Formula & Symmetry & Case & Method & Remark & Net spin moment of the cell [μB] & Largest spin moment on one atom [μB] \\
\hline
triclinic BiTaO$_4$ & - & Mg substituting for Bi (MgBi) (site 1 of 2), on 1 of 4 sublattice sites & r2SCAN & - & 1 & 0.216 \\
α-cristobalite SiO2 & P41212 & C substituting for O, 6.25% C & rMS-RPBEl & - & 2 & 0.846 \\
MgSe & P4$_2$/mnm & P substituting for Se (PSe), on 1 of 16 sublattice sites & r2SCAN & - & 1 & 0.489 \\
Sc$_7$NiCl$_{12}$ & R-3 & neutral Sc self-interstitial (Sc$_{i}$), supercell of 40 atoms & PBEsol & doubtful & 0.000 & 0.000 \\
NaZnSO$_4$F & C2/c & Cl substituting for O (ClO) (site 2 of 2), on 1 of 16 sublattice sites & r2SCAN & - & 1 & 0.208 \\
CuZn$_2$P$_2$O$_8$ & P-1 & Mg substituting for Zn (MgZn), on 1 of 4 sublattice sites & LDA+U & - & 2 & 0.678 \\
Na$_2$Ga$_2$SSe$_3$ & C2 & neutral Ga vacancy (VGa), supercell of 48 atoms & PBEsol & - & 1 & 0.240 \\
Ca2VMnO7 & Cm & neutral Ca interstitial, 33-atom cell & optB88-vdW & - & 8 & 2.507 \\